Computed values

DFT (r2SCAN) run on Sr2CuO2Cl (space group R-3m, no. 166), neutral missing chlorine atom, 24 atoms/cell finished: total magnetic moment per cell = 1 μ_B, maximum local spin moment = 0.013 μ_B
PET-MAD-S 1.6 (machine-learned potential) run on YAg8 (space group I4/mmm, no. 139) finished: bulk modulus = 84 GPa
hybrid DFT (HSE06) run on SrPtH4 (space group Immm, no. 71) finished: calculated largest gap near EF = 2.458 eV, calculated occupied-unoccupied gap = 2.458 eV
DFT (r2SCAN) run on Ta2Ru (space group Cmcm, no. 63), neutral missing ruthenium atom, 36 atoms/cell finished: near-Fermi-level density of states (DOS, window half-width ≈ 0.4 eV) = 0.663 states/eV per atom